DFT results

At the PET-OMAD-S (machine-learned potential) level, ordered Si0.5Sn0.5 (space group P6_3mc, hexagonal) shows a ΔE relative to Cm of -113.0 meV per atom.